Calculated properties

According to r2SCAN+rVV10, InPd$_{3}$As$_{3}$ [Pmn2$_{1}$] has a theoretical density of 8.67 g/cc, an energy relative to competing phases of 46 meV atom⁻¹, an atomisation energy per atom of 3.99 eV per atom and a total DOS at the Fermi energy of 0.25 per eV per atom. According to DFT-PBEsol, alpha-Cr$_{2}$O$_{3}$ has a theoretical density of 5.43 g/cc and an energy relative to competing phases of -108 meV atom⁻¹. As measured, it has a density of 5.21 g/cm³ (specific gravity). According to r2SCAN+rVV10, Sc$_{3}$BiTe$_{6}$ [P4/mmm] has a ΔH$_{f}$ of -0.87 eV per atom. According to DFT-r2SCAN, AlFeRh$_{2}$ [P4/mmm] has a computed energy gap of 0.00 eV. According to r2SCAN+rVV10, GeV$_{2}$S$_{7}$ [P1] (remark: the magnetic order is undecided) has a magnetic moment of 0.18 Bohr magnetons per atom. According to DFT-r2SCAN, CaCo3O6 [Cmcm] has a G-modulus of 70 GPa and a modulus of elasticity of 178 GPa. According to r2SCAN+U+rVV10, MgCrC$_{2}$O$_{6}$ [I4/mcm] has a magnetic moment of 0.00 Bohr magnetons per atom. At the DFT-r2SCAN level, VTaBaNaO$_{6}$ [P4/nmm] shows a magnetic moment of 0.00 Bohr magnetons per atom.